Within DFT (PBEsol), Bi₂Pb₂Te₅ [Cm] is found to have a unit cell dimension a of 14.07 Å, a unit-cell edge length b of 6.317 Å, a cell parameter along the c axis of 9.929 Å, a crystal density of 7.787 g/cc, a mean nearest-neighbour distance of 3.067 Å and a conventional unit-cell parameter β of 134.7 deg. Experimentally, Bi2Pb2Te5 (Pb2Bi2Se5 type, P-3m1) has a density of 8.1 g/cm³ (film, from lattice parameters, electron diffraction).
Within WC, macedonite (lead(II) titanate) (-0.75% (100) biaxial strain) is found to have a lowest Γ-point phonon frequency excluding acoustic modes (imaginary reported as negative) of 41.16 cm-1.
Ta₂EuRb₂O₇ [Cmcm] was studied in PBE+U, where its maximum atom-resolved spin moment equals 6.720 μ_B.
Within MACE-MPA-0 (machine-learned potential), Zn₂CaBaGe₂ [P-6m2] is found to have an atomic volume of 25.2 A^3/atom.
Within DFT-LDA, WO3 [Pm-3m] (+1.6% uniaxial strain along [001], other dimensions held) (remark: doubtful) is found to have a lowest Γ-point phonon frequency excluding acoustic modes (imaginary reported as negative) of -319.0 cm-1.
Within DFT (PBE), Si₂GeSn [Pmm2] (+2% (001) biaxial strain) is found to have an atomic volume of 25.5 A^3/atom.
LaMn3Si2 [P6/mmm] (spins ferromagnetic) was studied in DFT (PBE) (remark: doubtful: it includes the strain energy of another functional's geometry), where its formation energy equals -0.36 eV/atom.
Within PET-OMAD-S (machine-learned potential), Hf2ZrMoN4 [P3m1] is found to have an atomic volume of 11.4 A^3/atom.
Ti₂BaSrO₆ [P4/mmm] (using the SrBaHf₂O₆ cell parameters) was studied in DFT (PBE), where its mean nearest-neighbour distance equals 2.248 Å and its average Ti-site bond length (6 nearest neighbors) equals 2.092 Å.
Within PET-OMAD-S (machine-learned potential), B₁₃Ge₂ [R-3m] is found to have a formation energy of 0.33 eV/atom.
SnGe2S3 [P3m1] was studied in DFT (PBEsol) (remark: doubtful), where its Poisson's ratio νH in the Hill approximation equals 0.248.
Within DFT (r2SCAN), Ruddlesden–Popper Zr₂Ba₃O₇ is found to have an atomic volume of 16.1 A^3/atom.
Nb₄TaN₅ [R-3m] was studied in SevenNet-0 (machine-learned potential), where its atomic volume equals 11.2 A^3/atom.
SnO2 [P42/nmc] was studied in DFT (PBEsol), where its average electron effective mass equals 0.15 m0. In the lab, SnO2 (P42/mnm) shows an electron mass of 0.3 m_e (density-of-states).
Within DFT (PBEsol), Ti₂ZrPb₃O₉ [Pm] (+2.25% (001) biaxial strain) is found to have a strain perpendicular to the (001) plane of -1.621 %.
SnI4 [P-43m] was studied in DFT-LDA, where its shear modulus (VRH average) equals 5.57 GPa, its E_VRH equals 14.19 GPa, its C11 equals 15.65 GPa, its C12 equals 7.88 GPa, its C44 equals 7.09 GPa and its Poisson's ratio νH in the Hill approximation equals 0.274.
Within DFT (PBEsol), IrPt [P-3m1] is found to have an atomic volume of 14.6 A^3/atom.
Within DFT (PBE), boron subarsenide (B₆As) is found to have a formation energy of -0.17 eV/atom.
Within DFT (r2SCAN), MgNaAs [P4/nmm] (uniaxial [100] strain of -1.5%, laterally clamped) is found to have an energy relative to the unstrained structure of 1.388 meV/atom and a uniaxial stress σ (positive in tension) of -1.316 GPa.
Within DFT (PBE), Ga₃CoDy₈ [P6₃mc] is found to have a unit cell dimension a of 10.02 Å and a cell parameter along the c axis of 6.931 Å. In the lab, it shows a = 10.014, c = 6.871 Å (Pr8CoGa3 type).
MgO [Fm-3m] (+2.4% biaxial strain in the (001) plane, other dimensions held) was studied in DFT (PBEsol), where its average electron effective mass equals 0.33 m0.
PbAl₂SrO₆ [P4/mmm] (at p = 16 GPa) was studied in DFT (PBEsol), where its DOS within ~0.2 eV of EF equals 0.422 states/eV per atom.
Within PBE0@PBE, CaBa₂TeO₆ [I4/m] is found to have a calculated band gap of 6.20 eV.
Within PET-OMat-S (machine-learned potential), PbSi3C2Ge2 [R3m] (remark: doubtful: it includes the strain energy of another functional's geometry) is found to have a formation energy of 0.23 eV/atom.